According to MACE-MPA-0 (machine-learned potential), rhombohedral BaAlBTiO$_{6}$ (space group R3) has an E$_{form}$ of -2.97 eV/atom.